{"formula": "Si2CN4", "sg": "Aea2", "case": "point defect Ti_i", "xc": "DD-RSH-CAM", "zero-phonon line for hole capture in charge state +1 [eV]": 3.73, "dFC (hole capture, initial charge state +1) [eV]": 2.19, "mean energy of the phonons coupled to hole capture by a centre of charge +1 [meV]": 76, "Huang–Rhys factor (lower bound) for hole capture in the +1 charge state": 28.9, "classical energy barrier for hole capture by multiphonon emission at charge +1 [eV]": 0.27, "peak photon energy emitted if hole capture by the +1 charge state is radiative [eV]": 1.54}
{"formula": "Zn0.125Mg0.875V2O4", "sg": "I41/a", "case": "random solid solution", "xc": "DFT-HSE06", "calculated bandgap [eV]": 2.79}
{"formula": "C9H4FeN2O4", "sg": "P21/c", "case": "(10-2) surface, ending in OH over H, from the bulk band edges", "xc": "DFT-HSE06", "CBM depth below vacuum [eV]": 2.34}
{"formula": "θ-Al2O3", "sg": "C2/m", "case": "vacancy of Al next to interstitial H", "xc": "DFT-HSE06", "remark": "shallow levels aren't counted", "highest stable charge state [e]": 1}
{"formula": "cesium sodium erbium chloride (Cs2NaErCl6)", "sg": "Fm-3m", "case": "point defect Va_Na", "xc": "r2SCAN+rVV10 with HSE06 band edges", "remark": "further charges may be stable", "zero-phonon transition energy for electron capture by the q = 0 defect [eV]": 5.02, "relaxation energy E_rel (electron capture, initial charge 0) [eV]": 1.82, "mean phonon energy of the q → q − 1 electron-capture transition with q = 0 [meV]": 24, "lower bound on the HR factor for electron capture at charge 0": 74.9, "classical ΔEb for nonradiative electron capture at charge 0 [eV]": 1.40, "emission maximum assuming radiative electron capture by a center of charge 0 [eV]": 3.20}
{"formula": "strontium gallium oxide (Sr5Ga6O14)", "sg": "P21/c", "case": "point defect Ga_Sr, 4e Wyckoff site, (x, y, z) = (0.16, 0.09, 0.47)", "xc": "DD-RSH-CAM", "(+/0) level relative to the valence band maximum [eV]": 4.27, "(+/0) level's depth below the conduction band minimum [eV]": 2.36, "(0/-) level relative to the valence band maximum [eV]": 4.64, "(0/-) level's depth below the conduction band minimum [eV]": 1.99}
{"formula": "Al2TiO5", "sg": "Cmc21", "case": "(100) surface, ending in Al2TiO5 over Al2TiO5, from the bulk band edges", "xc": "DFT-HSE06", "E_vac − E_VBM [eV]": 7.87}
{"formula": "4H-SiC", "sg": "P63mc", "case": "P on C's site next to a vacancy of C", "xc": "DFT-HSE06", "remark": "shallow levels aren't counted", "highest stable charge state [e]": 3, "minimum stable charge [e]": -1}
{"formula": "Hf2AlC MAX phase", "sg": "P63/mmc", "xc": "DFT-r2SCAN", "calculated bandgap [eV]": 0.00}
{"formula": "SrMg4Ga2 intermetallic", "sg": "Cmmm", "case": "(131) face, top layer Ga, then 2 Mg", "xc": "DFT-r2SCAN", "mean in-plane tensile surface stress [N/m]": 0.5}
{"formula": "BaZnSi", "sg": "P63/mmc", "case": "(0001) surface, ending in half a plane of Ba over ZnSi", "xc": "DFT-r2SCAN", "mean in-plane tensile surface stress [N/m]": 0.3}
{"formula": "LN-type zinc metastannate", "case": "point defect Cl_O", "xc": "DFT-HSE06", "(+/0) level relative to the valence band maximum [eV]": 3.13, "(+/0) level's depth below the conduction band minimum [eV]": 0.01}